Formula & Case & Functional & Remark & O K-edge absorption cross section at the 1st of 2 peaks [Mb] & O K-edge absorption cross section at the 2nd of 2 peaks [Mb] \\
\hline
amorphous form of InGaZnO$_{4}$ & O atom (neighbours Ga at 1.84 Å (which has 4 O), Zn at 2.04 Å (5 O), In at 2.13 Å (6 O)), defect-free, quenched sample 8, 1 eV broadening, energy scale calibrated to ZnO's measured peak & r²SCAN with half a core hole & not checked against measurements; a learned potential made the glass & 1.10 & 0.82 \\